DFT results

[r2SCAN] CaCu6O8 in Fm-3m: ΔEf = -1.0 eV/atom
[r2SCAN] Ti12W16C19 in R3m: ΔEf = -0.5 eV/atom
[r2SCAN] Li2Au5Al in Pbam: ΔEf = -0.5 eV/atom
[r2SCAN+rVV10] FeBSe3 in C2/m: ΔEf = -0.2 eV/atom
[r2SCAN] Ca3MgSn2 in Pmn21, no spin: ΔEf = -0.7 eV/atom
[r2SCAN] PrZn3WN5 in P21: ΔEf = -0.6 eV/atom
[r2SCAN] BaLa5Ga3 in Pnma: ΔEf = -0.5 eV/atom
[r2SCAN+U] Co2VO4 in Cm: ΔEf = -1.8 eV/atom
[r2SCAN] Sr7Ta4V2O21 in P1: ΔEf = -3.2 eV/atom
[r2SCAN+rVV10] SnVO3F in P21: ΔEf = -2.4 eV/atom
[r2SCAN] Nb2MoO6 in Pbcn: ΔEf = -2.6 eV/atom
[HSE06] CaFeO3 in P21/c: ΔEf = -2.1 eV/atom
[r2SCAN+rVV10] BaBeSiO4 in P63: ΔEf = -3.2 eV/atom
[r2SCAN+U] LiNi2O4 in Imma: ΔEf = -1.2 eV/atom
[HSE06] K5Ag6TbCu2F32 in P2: ΔEf = -1.8 eV/atom
[r2SCAN+rVV10] ZnMn2SiS5 in C2: ΔEf = -0.9 eV/atom
[r2SCAN+rVV10] Cu3CdSbS5 in Pmn21: ΔEf = -0.4 eV/atom
[r2SCAN] ScAlSiO5 in P21/c: ΔEf = -3.2 eV/atom
[r2SCAN+rVV10] α-AlPO4: ΔEf = -2.9 eV/atom [measured: formation enthalpy = -1733.4 kJ/mol, or -2.9942 eV/atom (berlinite, 298.15 K)]
[r2SCAN+U] FeF4 in P21/c: ΔEf = -2.1 eV/atom
[r2SCAN] In3C in R-3m: ΔEf = 0.3 eV/atom
[r2SCAN] Fe6Zn in R-3m: ΔEf = 0.0 eV/atom
[r2SCAN] Ba2YMoO6 in Fm-3m: ΔEf = -3.1 eV/atom
[r2SCAN] BaGa2GeTe5 in P21: ΔEf = -0.7 eV/atom
[r2SCAN+rVV10] YPSe3 in P-1: ΔEf = -1.1 eV/atom
[r2SCAN] LaCuO2 in P4/mmm: ΔEf = -2.3 eV/atom
[r2SCAN] BaMnSc2S5 in Pbam: ΔEf = -2.0 eV/atom
[r2SCAN+U] Cu2SiO4 in I41/amd: ΔEf = -1.7 eV/atom
[r2SCAN] Cr2GaGe in P21: ΔEf = 0.0 eV/atom
[r2SCAN] NaLiHgO2 in Cccm: ΔEf = -1.3 eV/atom
[r2SCAN] RhAu2Al6 in I4/mmm: ΔEf = -0.6 eV/atom
[r2SCAN+U] La2NiInO6 in Pmn21: ΔEf = -2.7 eV/atom